Simulation summary

| Formula | Space group | Method | Result |
|---|---|---|---|
| hexagonal SrLaPt₈B₂ | P6/mmm | r²SCAN | mean Bader basin volume (Sr) 15.5 Å³; mean Bader basin volume (La) 20.9 Å³; mean Bader basin volume (Pt) 18.8 Å³; mean Bader basin volume (B) 6.3 Å³ |
| orthorhombic Y₅Fe₂S₂ | Cmcm | r²SCAN | mean Bader basin volume (Y) 18.8 Å³; mean Bader basin volume (Fe) 24.5 Å³; mean Bader basin volume (S) 27.8 Å³ |
| orthorhombic FeCo₂B | Pnma | r²SCAN | mean Bader basin volume (Fe) 9.8 Å³; mean Bader basin volume (Co) 10.2 Å³; mean Bader basin volume (B) 7.9 Å³ |
| rhombohedral SrNi₂Rh | R3m | r²SCAN | mean Bader basin volume (Sr) 20.6 Å³; mean Bader basin volume (Ni) 17.6 Å³; mean Bader basin volume (Rh) 23.2 Å³ |
| cubic MgNiPdAl | F-43m | r²SCAN | mean Bader basin volume (Mg) 5.0 Å³; mean Bader basin volume (Ni) 17.9 Å³; mean Bader basin volume (Pd) 23.9 Å³; mean Bader basin volume (Al) 8.3 Å³ |
| orthorhombic Sc₆SnSi₂ | Immm | r²SCAN | mean Bader basin volume (Sc) 15.7 Å³; mean Bader basin volume (Sn) 40.8 Å³; mean Bader basin volume (Si) 28.3 Å³ |
| monoclinic Y₂PtGeSi | C2/m | r²SCAN | mean Bader basin volume (Y) 15.7 Å³; mean Bader basin volume (Pt) 25.6 Å³; mean Bader basin volume (Ge) 27.3 Å³; mean Bader basin volume (Si) 17.4 Å³ |
| orthorhombic BaSc₂Se₄ | Cmcm | r2SCAN+rVV10 | mean Bader basin volume (Ba) 25.6 Å³; mean Bader basin volume (Sc) 11.0 Å³; mean Bader basin volume (Se) 32.9 Å³ |
| C15H14O5 | P21 | r2SCAN+rVV10 | mean Bader basin volume (C) 9.5 Å³; mean Bader basin volume (H) 6.5 Å³; mean Bader basin volume (O) 15.7 Å³ |
| trigonal CeTh₂O₆ | P-3m1 | r²SCAN | mean Bader basin volume (Ce) 15.3 Å³; mean Bader basin volume (Th) 17.0 Å³; mean Bader basin volume (O) 13.2 Å³ |
| tetragonal HfTiAg₄ | P4/mmm | r²SCAN | mean Bader basin volume (Hf) 15.1 Å³; mean Bader basin volume (Ti) 11.8 Å³; mean Bader basin volume (Ag) 19.9 Å³ |
| orthorhombic Sc₆SnS₄ | Cmcm | r²SCAN | mean Bader basin volume (Sc) 12.5 Å³; mean Bader basin volume (Sn) 39.5 Å³; mean Bader basin volume (S) 24.8 Å³ |
| monoclinic MnTcCl₆ | C2 | r2SCAN+U+rVV10 | mean Bader basin volume (Mn) 11.0 Å³; mean Bader basin volume (Tc) 12.3 Å³; mean Bader basin volume (Cl) 28.2 Å³ |
| MoCrFe | R-3m | r²SCAN | mean Bader basin volume (Mo) 15.6 Å³; mean Bader basin volume (Cr) 11.2 Å³; mean Bader basin volume (Fe) 11.8 Å³ |
| monoclinic Cs₃Rb₂PuO₆ | C2/m | r2SCAN+U | mean Bader basin volume (Cs) 33.8 Å³; mean Bader basin volume (Rb) 25.5 Å³; mean Bader basin volume (Pu) 13.3 Å³; mean Bader basin volume (O) 16.3 Å³ |
| monoclinic MgGeBr₄ | C2/m | r2SCAN+rVV10 | mean Bader basin volume (Mg) 6.0 Å³; mean Bader basin volume (Ge) 17.3 Å³; mean Bader basin volume (Br) 36.0 Å³ |
| tetragonal CaPd₂Ga₂ | P4/nmm | r²SCAN | mean Bader basin volume (Ca) 13.9 Å³; mean Bader basin volume (Pd) 22.8 Å³; mean Bader basin volume (Ga) 16.9 Å³ |
| NaSeBr4 | P-1 | r2SCAN+rVV10 | mean Bader basin volume (Na) 9.5 Å³; mean Bader basin volume (Se) 19.5 Å³; mean Bader basin volume (Br) 37.2 Å³ |
| tetragonal MoCo₂Zn | P4/mmm | r²SCAN | mean Bader basin volume (Mo) 14.0 Å³; mean Bader basin volume (Co) 12.2 Å³; mean Bader basin volume (Zn) 11.9 Å³ |
| cubic zinc nitride | Ia-3 | r²SCAN | mean Bader basin volume (Zn) 10.6 Å³; mean Bader basin volume (N) 12.7 Å³ |
| Sr2MnCrO6 | Fm-3m | r2SCAN+U | mean Bader basin volume (Sr) 14.7 Å³; mean Bader basin volume (Mn) 6.5 Å³; mean Bader basin volume (Cr) 6.7 Å³; mean Bader basin volume (O) 11.3 Å³ |
| tetragonal RbKGeBr₄ | I4mm | r2SCAN+rVV10 | mean Bader basin volume (Rb) 30.2 Å³; mean Bader basin volume (K) 24.2 Å³; mean Bader basin volume (Ge) 16.3 Å³; mean Bader basin volume (Br) 41.3 Å³ |
| double perovskite NaLa₂OsO₆ | - | r²SCAN | mean Bader basin volume (Na) 7.2 Å³; mean Bader basin volume (La) 18.3 Å³; mean Bader basin volume (Os) 10.6 Å³; mean Bader basin volume (O) 13.4 Å³ |
| tetragonal SrRh₂InSn | P4/nmm | r²SCAN | mean Bader basin volume (Sr) 18.9 Å³; mean Bader basin volume (Rh) 24.1 Å³; mean Bader basin volume (In) 21.3 Å³; mean Bader basin volume (Sn) 22.3 Å³ |